Computed values

formula & symmetry & functional & calculated band gap E_g [eV] \\
\hline
Rb₂ScCuP₂ & #115 & HSE06 hybrid DFT & 2.03 \\